DFT results

Sr2Mn(PO4)(P2O7) (P21/c) | r2SCAN+U | C44: 32.4 GPa | C55: 39.0 GPa | C66: 38.6 GPa | C15: 1.4 GPa | C25: 7.0 GPa | C35: 15.4 GPa
trigonal V2O2(CN2) (#164) | DFT-r2SCAN | C11: 256 GPa | C12: 121 GPa | C13: 127 GPa | C33: 396 GPa | C44: 18.0 GPa | C14: -5.5 GPa
hexagonal Ta4Co3 (#191) | DFT-r2SCAN | per-atom electron population of the occupied Ta(5d) states: 4.1 | band center ε_5d − EF of occupied Ta states: -2.43 eV | per-atom electron population of the occupied Co(3d) states: 7.7 | band center ε_3d − EF of occupied Co states: -2.43 eV
monoclinic AcNiH4 (#11) | DFT-HSE06 | calculated smallest direct gap: 1.48 eV